DFT results

Crystal	Space group	Case	Functional	Remark	Result
Ni<sub>3</sub>AuSb<sub>8</sub>	R-3	neutral Sb-on-Au antisite, 48-atom cell	HSE06	-	density of states within about 0.4 eV of the Fermi energy 0.330 states/eV per atom
ZrTi7C4	Pm	neutral Ti vacancy (site 5 of 5), 36-atom cell, from the pure elements	PET-MAD-S 1.6 (machine-learned potential)	-	formation energy 4.72 eV
TiCuAl6	P4/mmm	neutral B interstitial, 32-atom cell	r²SCAN	-	density of states within about 0.4 eV of the Fermi energy 0.460 states/eV per atom
Y<sub>3</sub>Ni<sub>2</sub>CuAl<sub>3</sub>(10-10) surface	P-62m	12.1 Å film	GGA-PBEsol	-	surface energy 1.67 J/m2
W<sub>2</sub>Se<sub>3</sub>Te	-	S on the Se site (site 1 of 3) in a sheet, 8.33% S	LDA	-	theoretical highest occupied to lowest unoccupied eigenvalue gap 0.036 eV
YScAgCu	P4mm	Li on the Cu site, 1 in 8	r²SCAN	-	substitution energy E<sub>sub</sub> 0.77 eV
CsPbTlBr<sub>6</sub>	P312	-	r2SCAN+rVV10	doubtful	hole effective mass (harmonic mean over directions) 9.079 m_e
CsKZnSn	Ama2	-	PET-OMAD-S (machine-learned potential)	-	bulk modulus K 13 GPa
ZrAgZnSn	Pmmm	neutral Zr monovacancy, 32-atom cell, from the pure elements	GGA-PBEsol	-	formation energy 2.37 eV
Zr2TeSe	Amm2	-	HSE06	-	volume per atom 21.6 Å3/atom
IrGaAl<sub>4</sub>(010) surface	I4<sub>1</sub>/amd	4.2 Å film	HSE06	doubtful: it includes the strain energy of another functional's geometry	surface energy 1.36 J/m2
TaNi<sub>2</sub>Al<sub>5</sub>	I4/mmm	W on the Ta site, 1 in 5	r²SCAN	-	density of states within about 0.4 eV of the Fermi energy 0.324 states/eV per atom
LaSc<sub>3</sub>Al<sub>4</sub>O<sub>12</sub>	Im-3m	-	HSE06	doubtful: it includes the strain energy of another functional's geometry	enthalpy of mixing ΔH<sub>mix</sub> from the Pm-3m end members LaAlO<sub>3</sub> and ScAlO<sub>3</sub> 10.99 meV per atom
ZrTiSnS6	R3	sheet, 2 layers	rVV10	doubtful: the cells may differ in a second way, such as a distortion that only some of them made, so their differences needn't come from the stated change	cleavage energy E<sub>cl</sub> 0.38 J/m2
Hf<sub>5</sub>NbRh<sub>4</sub>(110) surface	P4/mmm	9.3 Å film	vdW-DF2	-	density of states within about 0.2 eV of the Fermi energy 0.888 states/eV per atom
LaCoAl(100) surface	P2<sub>1</sub>/c	9.4 Å film	r²SCAN	-	surface energy 0.95 J/m2
In<sub>3</sub>AlGa<sub>2</sub>P<sub>6</sub>	Cm	-	r²SCAN	-	direction-averaged optical dielectric constant 9.169; n<sub>∞</sub> (orientational average) 3.028
WTiMo2S8	Pmm2	Sc substituting for Mo (site 2 of 2), 1 in 4	r2SCAN+D3(BJ)	-	substitution energy E<sub>sub</sub> -0.72 eV
Ba<sub>2</sub>Bi	I4/mmm	Sn on the Bi site, 10% Sn	r²SCAN	-	lattice constant a 5.331 Å; unit-cell edge length c 19.20 Å; average bond length at the dopant site (9 nearest neighbors) 3.702 Å; lattice volume change on a per-atom basis 0.302 %
cubic cesium silver iron chloride(110) surface	-	10.7 Å film	HSE06	not the ground state	surface energy 0.17 J/m2
Ga<sub>2</sub>PSb	P3m1	Sn on the Sb site (site 2 of 2), 1 in 8	GGA-PBEsol	doubtful	substitution energy E<sub>sub</sub> 0.42 eV
Fe<sub>2</sub>CoPd	P4/mmm	Pt on the Pd site (site 1 of 2), 16.7% Pt	GGA-PBEsol	-	density of states within about 0.4 eV of the Fermi energy 0.828 states/eV per atom; spin polarization near the Fermi level -59.54 %; total spin moment per cell 46.21 Bohr magnetons; maximum local spin moment 3.011 Bohr magnetons
Na<sub>4</sub>AgI<sub>5</sub>(11-20) surface	R-3m	6.7 Å film	GGA-PBEsol	-	electron affinity 2.67 eV
W2IrRh3Al2	I4mm	-	HSE06	-	volume per atom 13.8 Å3/atom